* HCOOH* → HCOO* + H* on Cp-precovered Mo(110) (2.3 Cp/nm²), A = 1.75 nm²: optB88-vdW//rev-vdW-DF2 (remark: the same calculation in rev-vdW-DF2 missed its lab check on clean surfaces' barriers) activation energy from the adsorbed reactant 0.61 eV
* the reaction CH3CH2OH* → CH2CH2OH* + H* on Ru(0001) precovered with 1.3 cod per nm², 1.59 nm² cell, cod: 1,5-cyclooctadiene: r2SCAN+rVV10//rev-vdW-DF2 (remark: the same calculation in rev-vdW-DF2 missed its lab check on clean surfaces' barriers) activation energy from the adsorbed reactant 0.63 eV, reverse activation energy relative to the separately adsorbed products 0.93 eV
* BH3* → BH2* + H* step on the (211) facet of Rh precovered with 1.7 hfac per nm², 1.78 nm² cell, hfac: hexafluoroacetylacetonate: RPBE//rev-vdW-DF2 (remark: the layer has a lower arrangement that the search missed; the search may have missed a lower arrangement of the layer) activation energy from the adsorbed reactant 0.23 eV, reverse activation energy relative to the separately adsorbed products 0.42 eV
* dissociation of adsorbed N2H4 into 2 adsorbed NH2 on Ir(111) with 2.9 preadsorbed CH2CHCH2 per nm², A = 1.03 nm²: RPBE//rev-vdW-DF2 (remark: the layer rearranges into a higher form than its reference, and a lower one may exist) activation energy from the adsorbed reactant 0.46 eV, reverse activation energy relative to the separately adsorbed products 1.48 eV, coverage-induced shift of the transition-state energy from its clean-surface value, both relative to the gas phase 1.08 eV
* reaction CN* → C* + N* on Al-terminated Ni2Al3(10-11): optB88-vdW//rev-vdW-DF2 (remark: the same calculation in rev-vdW-DF2 missed its lab check) activation energy from the adsorbed reactant 1.75 eV
* reaction Mo((CH3)3CN)2(N(CH3)2)2* → Mo(CH3C(CH2)(CH3)N)((CH3)3CN)(N(CH3)2)2* + H* on Si-terminated tetragonal MoSi2(112) precovered with 1.8 (CH3)3CN per nm², A = 1.65 nm²: r2SCAN+rVV10//rev-vdW-DF2 (remark: the same calculation in rev-vdW-DF2 missed its lab check on clean surfaces' barriers; the surface itself rearranges) activation energy from the adsorbed reactant 2.13 eV, TS energy vs. gas-phase reactant -0.03 eV
* SiH3N(CH3)2(ads) → SiH2N(CH3)2(ads) + H(ads) on Si-terminated CoSi2(111), PF3-precovered at 1.8 nm⁻², A = 1.12 nm²: r2SCAN+rVV10//rev-vdW-DF2 (remark: the same calculation in rev-vdW-DF2 missed its lab check on clean surfaces' barriers) activation energy from the adsorbed reactant 0.36 eV
* reaction Ni(acac)2* → Ni(CH3C(O)CHC(CH2)O)(acac)* + H* on Ni/Si-terminated NiSi(111) precovered with 5.2 Cl per nm², 1.54 nm² cell, acac: acetylacetonate: rev-vdW-DF2 (remark: this method missed its lab check on clean surfaces' barriers; the layer rearranges into a higher form than its reference, and a lower one may exist; the search may have missed a lower arrangement of the layer) activation energy from the adsorbed reactant 1.31 eV
* reaction Hf(CH3O)(MeCp)2(CH3)* → Hf(CH3O)(MeCp)2* + CH3* on Si-terminated HfSi(210) (axes b < c < a): r2SCAN+rVV10//rev-vdW-DF2 (remark: the same calculation in rev-vdW-DF2 missed its lab check) activation energy from the adsorbed reactant 0.65 eV, TS energy vs. gas-phase reactant -1.43 eV
* AlH(CH3)* → AlH* + CH3* on Al/Ru-terminated RuAl(110): r2SCAN+rVV10//rev-vdW-DF2 (remark: the same calculation in rev-vdW-DF2 missed its lab check; the slab's lower magnetic state isn't used) activation energy from the adsorbed reactant 1.56 eV
* reaction Al(N(CH3)2)3* → Al(N(CH3)2)2* + N(CH3)2* on Al/Ni-terminated NiAl(110) precovered with 1.2 iPr-amd per nm², 1.64 nm² cell, iPr-amd: N,N'-diisopropylacetamidinate: r2SCAN+rVV10//rev-vdW-DF2 (remark: the same calculation in rev-vdW-DF2 missed its lab check on clean surfaces' barriers) activation energy from the adsorbed reactant 0.86 eV, coverage-induced shift of the transition-state energy from its clean-surface value, both relative to the gas phase 1.00 eV
* reaction Hf(cyclo[CCHCHCHCH])CpCl2* → HfCpCl2* + cyclo[CCHCHCHCH]* on Hf/N-terminated HfN(100): RPBE//rev-vdW-DF2 (remark: the saddle is mainly another motion than the bond's breaking) activation energy from the adsorbed reactant 0.92 eV
* CH2CHCH* dissociation to CH2CHC* + H* at the (111) surface of platinum: optB88-vdW//rev-vdW-DF2 (remark: the same calculation in rev-vdW-DF2 missed its lab check) activation energy from the adsorbed reactant 0.59 eV